- B2 ZrZn: r²SCAN rigidity modulus 53 GPa, E 137 GPa